| compound | space group | case | method | remark | result |
|---|---|---|---|---|---|
| OH-terminated amorphous SiO₂ (4.1 OH nm⁻²) | - | reaction Mo(CO)6 → Mo(CO)5* + CO at a full inhibitor layer of 1,2,4-triazole (bound by triazole + OH* → C2H2N3* + H2O; 3.4 per nm²), 1.45 nm² supercell | rev-vdW-DF2//r2SCAN+rVV10 | not checked against measurements; one patch of a glass that a learned potential made; the slab has a lower form | energy of the transition state with respect to the separated reactants 1.32 eV; activation barrier relative to the adsorbed state 1.81 eV; change in transition-state energy due to the inhibitor (inhibited − uninhibited, most favorable site on each) 0.80 eV; reaction energy from the separated reactants to the adsorbed products 1.09 eV; reaction energy including product desorption, relative to the separated reactants 1.24 eV |
| gas-phase reaction B(nPr)3 → BH(nPr)2 + propene | - | - | ωB97M(2)//ωB97M-V | the same calculation in ωB97M-V missed its lab check; the saddle lies below the separated products | one-step activation enthalpy at 298 K 121.0 kJ mol⁻¹ |
| amorphous In-Ga-Zn oxide (In:Ga:Zn = 1:3:2) | - | O atom (bonded to 2 Ga and 1 Zn; 3.07 Å from the defect) at an O vacancy (charge 0; the missing O was bonded to 1 In and 3 Ga; nearest metals Ga at 1.4 Å, Ga at 1.5 Å, Ga at 2.4 Å, In at 2.4 Å and Ga at 3.2 Å) | HSE06 on r2SCAN geometries | such values missed their lab check; a learned potential made the glass; the sign means little, as η is near 1 | ¹⁷O QCC (C_Q) 4.40 MHz |
| non-crystalline In₂O₃ | - | In atom (bonded to 5 O; 3.65 Å from the defect) at an O vacancy holding two H (charge 0; as two H on metals; the missing O was bonded to 4 In; nearest metals In at 2.1 Å, In at 2.4 Å, In at 2.7 Å, In at 2.8 Å and In at 3.5 Å) | HSE06 on r2SCAN geometries | such values missed their lab check, which had only other elements; a learned potential made the glass; includes a lasting rearrangement of the glass | ¹¹⁵In nuclear quadrupole coupling constant (C_Q) 233 MHz |
| amorphous 2:1:3 indium-gallium-zinc oxide | - | O atom (bonded to 1 In, 1 Ga and 1 Zn; 3.37 Å from the defect) at an O vacancy (charge +2; the missing O was bonded to 2 In, 1 Ga and 1 Zn; nearest metals In at 2.4 Å, In at 2.5 Å, Zn at 2.6 Å, Ga at 2.8 Å and Zn at 2.9 Å) | HSE06 on r2SCAN geometries | such values missed their lab check; a learned potential made the glass | ¹⁷O QCC (C_Q) 4.75 MHz |
| orthorhombic V₃GeC | No. 63 | r²SCAN geometry, a < c < b setting | LAK | - | ρ₀λ product along a (constant mean free path approximation) 23.6 ×10⁻¹⁶ Ω m²; (ρ₀λ)_b, constant mean free path 20.2 ×10⁻¹⁶ Ω m²; ρ₀λ product along c (constant mean free path approximation) 9.81 ×10⁻¹⁶ Ω m²; resistivity-mean free path product ρλ in the constant-λ approximation (from the orientationally averaged conductivity) 15.5 ×10⁻¹⁶ Ω m² |
| [Sn(NH₃)₂(H₂O)₂]²⁺(aq) ⇌ [Sn(NH₃)₂(OH)(H₂O)]⁺(aq) + H⁺(aq) | - | - | r2SCAN-D4/SMD//B3LYP-D4 with no outer waters and a literature proton hydration energy | the same calculation in ωB97M-V/SMD missed its lab check; the method's mean absolute error on like measurements is 4.0 log units | pKa value at 25 °C 1.7 |
| gaseous Sc(SH)2⁺ | - | cation of: bis(sulfanyl)scandium | ωB97M-V//ωB97X-D3(BJ) | - | ground-state multiplicity 1 |
| the gas-phase dissociative electron attachment e⁻ + ZrCl2(NEtMe) → ZrCl2⁻ + NEtMe | - | - | B2GP-PLYP-D3(BJ)//ωB97X-D3(BJ) | not checked against measurements | thermochemical onset at 0 K 2.75 eV |
| interstitial F in amorphous In-Ga-Zn oxide (In:Ga:Zn = 2:1:1) | - | charge -1, as a fluoride ion, with F bonded to Zn at 1.96 Å, Zn at 2.03 Å | r²SCAN | a learned potential made the glass | wavenumber of the highest harmonic normal mode of the defect in a frozen host 357 1/cm; Bader charge of that F -0.78 e |
| *NH₃ + *Br → *NH₂ + *HBr on Mo(321) | - | - | harmonic transition-state theory on optB88-vdW//rev-vdW-DF2 | the same calculation in rev-vdW-DF2 missed its lab check on barriers; only an estimate, as no saddle converged | log₁₀(k1/s⁻¹), forward step, per site with θ = 1 for each adsorbed reactant, T = 200 °C -2.8; log₁₀(k1/s⁻¹), forward step, per site with θ = 1 for each adsorbed reactant, T = 300 °C -0.1; log₁₀(k1/s⁻¹), forward step, per site with θ = 1 for each adsorbed reactant, T = 400 °C 1.8; log₁₀(k_−1/s⁻¹), reverse step, per site with θ = 1 for each reacting adsorbate, T = 300 °C 11.9 |
| activated complex of the gas-phase reaction in which Si₂H₆ silylates SnCl₂ to yield Sn(SiH₃)Cl and SiH₃Cl | - | S = 0 pathway | ωB97X-D3(BJ) | - | Si···Cl separation in the nascent bond 2.42 angstrom; Mayer bond order of the forming Si-Cl bond 0.54 |